DFT results

- clean Cu(111) surface, intact adsorbed SiPh(OMe)3, coverage 0.67 per nm²: r2SCAN on r2SCAN+rVV10 geometries WF after adsorption 3.49 eV
- clean W(110) surface, intact adsorbed SiH3(NiPr2), coverage 0.88 per nm²: r2SCAN on r2SCAN+rVV10 geometries (remark: partly dissociated, with a bond stretched by over 18%; at best metastable, as a reacted form is lower) WF after adsorption 4.09 eV
- bare TiN(100), reacted WCl6 (split into Cl4W (on N and Ti) and 2 × Cl (on Ti)), coverage 0.86 per nm²: r2SCAN on r2SCAN+rVV10 geometries (remark: other products may be lower) WF after adsorption 4.76 eV
- clean Mo(110) surface, intact adsorbed Hf(MeCp)2Me(OMe), coverage 0.65 per nm²: r2SCAN on r2SCAN+rVV10 geometries (remark: partly dissociated, with a bond stretched by over 18%; at best metastable, as a reacted form is lower) WF after adsorption 3.10 eV